Calculated properties

* titanium disulfide, isolated sheet, biaxial strain ε_∥ = +3%: GFN1-xTB (tight binding) lowest optical phonon at the zone centre (negative if imaginary) 175.9 cm⁻¹
* Cd7HgSeTe7 in R3m, No. 160: SevenNet-0 (machine-learned potential) lowest optical phonon at the zone centre (negative if imaginary) 12.45 cm⁻¹
* C18H10F2N2O4 in P-1, No. 2, P = 3 GPa: rVV10 lowest optical phonon at the zone centre (negative if imaginary) 72.13 cm⁻¹
* Tl2MgH4 in I4/mmm, No. 139: PBEsol lowest optical phonon at the zone centre (negative if imaginary) -59.91 cm⁻¹
* Ca5Pb4Al in P4/mmm, No. 123: PBEsol lowest optical phonon at the zone centre (negative if imaginary) 30.09 cm⁻¹
* TiFe2Cd in P4/mmm, No. 123: MACE-MPA-0 (machine-learned potential) lowest optical phonon at the zone centre (negative if imaginary) 58.91 cm⁻¹
* Mn2SbBi in R-3m, No. 166: HSE06 lowest optical phonon at the zone centre (negative if imaginary) 73.40 cm⁻¹
* TiSSe4O12 in P-1: MACE-MPA-0 (machine-learned potential) lowest optical phonon at the zone centre (negative if imaginary) -376.0 cm⁻¹
* carbon dioxide in P42/mnm, No. 136, P = 1 GPa: PBEsol+D3 lowest optical phonon at the zone centre (negative if imaginary) 131.6 cm⁻¹
* Be2Si2SbAs3 in C2, No. 5: SevenNet-l3i5 (machine-learned potential) lowest optical phonon at the zone centre (negative if imaginary) 102.3 cm⁻¹
* Hf4Si2CN in P-3m1, No. 164: HSE06 lowest optical phonon at the zone centre (negative if imaginary) 67.05 cm⁻¹
* C22H19NOSe in P1, No. 1, P = 3 GPa: HSE06+D3(BJ) lowest optical phonon at the zone centre (negative if imaginary) 43.15 cm⁻¹
* Ga2AlP2As in I4/mmm, No. 139: BEEF-vdW lowest optical phonon at the zone centre (negative if imaginary) 46.29 cm⁻¹
* B5AlSb3As3 in P3m1, No. 156: PBEsol lowest optical phonon at the zone centre (negative if imaginary) 22.01 cm⁻¹
* Cd2GeSiAs4 in I-42m, No. 121: PET-MAD-S 1.6 (machine-learned potential) lowest optical phonon at the zone centre (negative if imaginary) 60.72 cm⁻¹
* Ir2Pt3 in R-3m, No. 166: PET-OMat-S (machine-learned potential) lowest optical phonon at the zone centre (negative if imaginary) 41.86 cm⁻¹
* LaFI2 in P63/mmc: PBEsol+D3(BJ) lowest optical phonon at the zone centre (negative if imaginary) 26.48 cm⁻¹
* Co4AgTi5 in P4/mmm, No. 123: EAM (force field) (remark: doubtful: it relaxed to a cell whose proportions differ from the given one's by over 8%) lowest optical phonon at the zone centre (negative if imaginary) 63.60 cm⁻¹
* cesium hexafluorostannate in Fm-3m, No. 225: r2SCAN lowest optical phonon at the zone centre (negative if imaginary) 53.52 cm⁻¹, mean electronic relative permittivity 2.038, long-wavelength refractive index (mean over directions) 1.427, birefringence (extraordinary less ordinary index) 0.000
* La2YLi3O6 in C2/m, No. 12: SevenNet-l3i5 (machine-learned potential) lowest optical phonon at the zone centre (negative if imaginary) 84.72 cm⁻¹
* Ru7Al3 in C2/m, No. 12: PBEsol lowest optical phonon at the zone centre (negative if imaginary) 51.77 cm⁻¹
* C32H34N2O2S2 in P-1, at 1.5 GPa: rVV10 (remark: doubtful: the cell isn't fully relaxed) lowest optical phonon at the zone centre (negative if imaginary) 42.94 cm⁻¹
* FrKGaAgCl6 in F-43m, No. 216: PET-MAD-S 1.6 (machine-learned potential) lowest optical phonon at the zone centre (negative if imaginary) 22.58 cm⁻¹
* Zr3NbCN3 in P4/mmm, No. 123: HSE06 lowest optical phonon at the zone centre (negative if imaginary) 184.0 cm⁻¹
* CaB2Se4 in Cccm: MACE-MPA-0 (machine-learned potential) lowest optical phonon at the zone centre (negative if imaginary) 36.15 cm⁻¹
* CGe13Si2 in P3m1, No. 156: PET-OMAD-S (machine-learned potential) lowest optical phonon at the zone centre (negative if imaginary) 31.75 cm⁻¹
* FeCoNi14 in Amm2, No. 38: MACE-MPA-0 (machine-learned potential) lowest optical phonon at the zone centre (negative if imaginary) 100.2 cm⁻¹
* YPd5Te in P4/mmm, No. 123: MACE-MPA-0 (machine-learned potential) lowest optical phonon at the zone centre (negative if imaginary) 80.21 cm⁻¹
* TaVO4 in Pmc21, No. 26: MACE-MPA-0 (machine-learned potential) lowest optical phonon at the zone centre (negative if imaginary) 44.52 cm⁻¹
* CoRuNi16 in C2/m: MACE-MPA-0 (machine-learned potential) lowest optical phonon at the zone centre (negative if imaginary) 131.4 cm⁻¹
* CoPt2In3 in P-3m1: PET-OMat-S (machine-learned potential) lowest optical phonon at the zone centre (negative if imaginary) 42.06 cm⁻¹
* Rh3Ni3Cu in Cm, No. 8: SevenNet-l3i5 (machine-learned potential) lowest optical phonon at the zone centre (negative if imaginary) 81.19 cm⁻¹